Calculated properties

## Ca₂Cd₂SbAsI₂ in Fmm2, #42, sheared by +2.4% between the [001] and [100] axes
PBE0@PBE results
calculated minimum direct energy gap: 2.639 eV

## ThCN in C2/m, +2% biaxial strain in the (100) plane
SevenNet-l3i5 (machine-learned potential) results
strain energy E_s: 3.433 meV per atom
⟨σ_∥⟩ (tension positive): 2.131 GPa

## zirconium triselenide in P2₁/m, #11, [010] axis strained uniaxially by -1%
r2SCAN+D3(BJ) results
calculated minimum direct energy gap: 0.813 eV

## MnFeNi₂ in Pmmm, #47, sheared by +3.6% between the [010] and [001] axes
PBEsol results
remark: not the ground state
magnetic moment: 1.22 μ_B/atom

## In₂GaN₃ in P3m1, #156
r²SCAN results
θ_D from elastic constants: 433.3 K

## Al₅InSb₆ in P31m, #157, (0001) plane strained biaxially by +1%
PET-OMat-S (machine-learned potential) results
strain energy E_s: 1.924 meV per atom
⟨σ_∥⟩ (tension positive): 0.983 GPa

## rubidium hexafluorostannate in P3̄, #147, sheared by +3.6% between the [0001] and [11̄00] axes
PET-OMat-S (machine-learned potential) results
strain energy E_s: 0.579 meV per atom
σ_shear: 0.290 GPa

## Pb₂SnS₂Se in Imm2, #44, (001) plane strained biaxially by +3%
PBEsol results
longest S–neighbour distance in the first coordination sphere: 3.053 Å
strain perpendicular to the (001) plane: -2.152 %